DFT results

SevenNet-l3i5 (machine-learned potential) run on zinc-blende ZnTe, point defect P_Zn, 1 of 16 replaced finished: substitutional energy = 1.81 eV
DFT-PBEsol run on AgCuZnGeTe4 (I-4, no. 82), point defect Au_Ag, 1 of 4 replaced finished: substitutional energy = 0.11 eV
DFT-PBEsol run on MgHg3Se2Te2 (Pmm2, no. 25), point defect Al_Hg (next to 2 Se and 2 Te), 1 of 12 replaced finished: substitutional energy = -0.52 eV
DFT-r2SCAN run on zinc-blende indium monophosphide (F-43m, no. 216), point defect Sb_In, 1 of 16 replaced finished: substitutional energy = 2.44 eV
WC run on Hg2SeTe (P3m1), I substituting for Te (site 1 of 3), 1 in 9 finished: substitutional energy = -0.01 eV
DFT-PBEsol run on zinc-blende ZnO, point defect Cd_Zn, 1 of 16 replaced finished: substitutional energy = 1.08 eV
DFT-r2SCAN run on Pt2B (P6_3/mmc, no. 194), point defect Br_B, 1 of 8 replaced finished: substitutional energy = 4.26 eV
DFT (LDA) run on YZnSn (P6_3/mmc, no. 194), point defect In_Sn, 1 of 12 replaced (remark: doubtful: it includes the strain energy of another functional's geometry) finished: substitutional energy = 0.34 eV
r²SCAN-L run on Co2Al5 (P6_3/mmc, no. 194), point defect Cu_Co (6-fold site), 1 of 8 replaced (remark: doubtful: it includes the strain energy of another functional's geometry) finished: substitutional energy = 1.46 eV
DFT-r2SCAN run on cobalt arsenide sulfide (CoAsS) (Pmn2_1, no. 31), point defect Se_S, 1 of 8 replaced finished: substitutional energy = 0.47 eV
vdW-DF3-opt1 run on chalcopyrite silver indium disulfide, point defect Cd_In, 1 of 8 replaced (remark: doubtful: it includes the strain energy of another functional's geometry) finished: substitutional energy = 0.89 eV
DFT-PBEsol run on Sr2HfSnO6 (I4/m), In substituting for Sn, 1 in 4 finished: substitutional energy = 2.71 eV
MACE-MPA-0 (machine-learned potential) run on Fe6GaSi (P4/mmm, no. 123), point defect Al_Ga, 1 of 4 replaced finished: substitutional energy = -0.42 eV
DFT-r2SCAN run on Zr3Pd4P4 (Immm, no. 71), point defect Te_P (8-fold site), 1 of 12 replaced finished: substitutional energy = 1.31 eV
DFT-r2SCAN run on α-UH2O4, point defect N_O (2-fold site), 1 of 24 replaced finished: substitutional energy = 5.50 eV
DFT-HSE06 run on K2PdNiH6 (P-3m1, no. 164), point defect Al_Ni, 1 of 6 replaced finished: substitutional energy = 0.79 eV
DFT-r2SCAN run on Pb4SnSeTe4 (R-3m, no. 166), point defect Ga_Sn, 1 of 4 replaced finished: substitutional energy = 0.56 eV
OFR2 run on Au2Sn3 (R-3c, no. 167), point defect Pt_Au, 1 of 12 replaced (remark: doubtful: it includes the strain energy of another functional's geometry) finished: substitutional energy = -0.87 eV
DFT-r2SCAN run on BaCu2Sb2Se6 (P-1, no. 2), point defect Bi_Se (next to 1 Cu and 2 Sb), 1 of 18 replaced finished: substitutional energy = 1.30 eV
DFT-HSE06 run on LaIrPtGa2 (Cmme, no. 67), point defect Co_Pt, 1 of 6 replaced (remark: doubtful: it includes the strain energy of another functional's geometry) finished: substitutional energy = 2.77 eV
DFT-HSE06 run on Sc5Co2Ag (Fmmm), Pd substituting for Ag, 1 in 4 finished: substitutional energy = -1.53 eV
DFT-HSE06 run on B6PAs3Sb2 (P3m1, no. 156), point defect Si_As (site 1 of 3), 1 of 12 replaced finished: substitutional energy = 0.91 eV
SevenNet-0 (machine-learned potential) run on Sn2GeSi (P-6m2), Sb substituting for Si, 1 in 8 finished: substitutional energy = -0.05 eV
DFT-HSE06 run on Mg2CdZnSe4 (I-42m), I substituting for Se, 1 in 16 (remark: doubtful: it includes the strain energy of another functional's geometry) finished: substitutional energy = 2.13 eV
MACE-MPA-0 (machine-learned potential) run on Sc2Al (P63/mmc), Ga substituting for Al, 1 in 12 finished: substitutional energy = -0.43 eV
MACE-MPA-0 (machine-learned potential) run on Cu2HgSiS4 (Pmn2_1, no. 31), point defect Ge_Hg, 1 of 4 replaced finished: substitutional energy = 0.29 eV
r²SCAN+D3(BJ)-ATM run on Sr3MoO6 (R-3, no. 148), point defect La_Sr, 1 of 12 replaced (remark: doubtful: it includes the strain energy of another functional's geometry) finished: substitutional energy = -1.03 eV
DFT-HSE06 run on Cu3Au-type PdCu3, point defect Hf_Pd, 1 of 8 replaced finished: substitutional energy = 0.96 eV
PET-OMat-S (machine-learned potential) run on Sc2Pd2Sn (P4/mbm, no. 127), point defect Ga_Sn, 1 of 6 replaced finished: substitutional energy = 0.41 eV
DFT-PBEsol run on CaV2O5 (P21/m), Cd substituting for V, 1 in 8 (remark: doubtful: it relaxed to a cell whose proportions differ from the given one's by over 8%) finished: substitutional energy = 3.48 eV
SevenNet-0 (machine-learned potential) run on Hf4ZrCN4 (I4mm, no. 107), point defect As_N (site 1 of 4), 1 of 20 replaced finished: substitutional energy = 4.56 eV
DFT-PBEsol run on CrWN2 (Cm, no. 8), point defect Mn_Cr, 1 of 8 replaced finished: substitutional energy = 0.25 eV